Simulation summary

crystal & system & method & remark & ¹¹⁵In C_Q [MHz] \\
\hline
amorphous InGaZnO$_4$ cooled from the melt at 270 K/ps & In atom (bonded to 6 O at 2.08 to 2.40 Å), defect-free, quenched sample 6 & LAK on r2SCAN geometries & such values missed their lab check, which had only other elements; a learned potential made the glass; the sign means little, as η is near 1 & 187 \\